Crystal  Space group  System  Functional  Remark  Result
amorphous Si3N4 with 4.3 NH2 and 4.3 NH per nm²  -  reaction N-H* + MoOF4 → N-MoF4(OH)*, 1.16 nm² cell, gas at 10 Pa  transition-state theory on optB88-vdW//r²SCAN+rVV10  r2SCAN+rVV10 missed its lab check on sticking probabilities; a higher saddle may lie on the way; an electron probably moves on adsorption; its edge-sharing tetrahedra may be unusually reactive; one patch of a glass that a learned potential made; the saddle may be that of another motion; the slab has a lower form; with estimated vibrations  base-10 logarithm of the unimolecular rate constant from the adsorbed state in s⁻¹ at 250 °C 0.8
TaAs  I41md  free-standing 0.95 nm diameter [110] nanowire, 20 atoms per repeat, as Ta10As10, 300 K, current along the wire  RPBE on rescaled r²SCAN geometries  not checked against measurements; partly reconstructed from the ideal cut  ballistic conductance at E − E_F = -0.2 eV 2.00 G₀; ballistic conductance at E − E_F = -0.1 eV 2.03 G₀; ballistic conductance at E − E_F = +0.1 eV 2.04 G₀; ballistic conductance at E − E_F = +0.2 eV 1.54 G₀
SiMe3(NMe2) adsorbed on hydroxylated wurtzite ZnO(10-10), with 3.0 terminal OH, 3.0 bridging OH and 3.0 H2O per nm²  -  coverage 0.75 per nm², intact  HSE06-D3//r²SCAN+rVV10  not checked against measurements  ΔE_ads (negative means binding) -0.76 eV
N2 adsorbed on bare Cu(111)  -  coverage 1.14 per nm², intact  r²SCAN+rVV10  -  deformation energy of the surface 0.06 eV; E_def(adsorbate) 0.01 eV; adsorbate-surface interaction energy E_int at the adsorbed geometry -0.19 eV; nonlocal dispersion component of E_ads -0.14 eV; ΔZPVE upon adsorption 0.04 eV; largest harmonic wavenumber of the adsorbed species 2300 1/cm